Simulation summary

We ran r²SCAN on an In atom (bonded to 7 O; 3.76 Å from the defect) at an O vacancy (charge 0; the missing O was bonded to 1 In, 1 Ga and 2 Zn; nearest metals Ga at 1.5 Å, Zn at 1.7 Å, In at 2.3 Å, Zn at 2.6 Å and Zn at 3.3 Å) in InGaZnO4 with an amorphous structure (remark: such values missed their lab check, which had only other elements; a learned potential made the glass) and found that its quadrupole coupling C_Q of ¹¹⁵In is 263 MHz and its field-gradient asymmetry η is 0.51.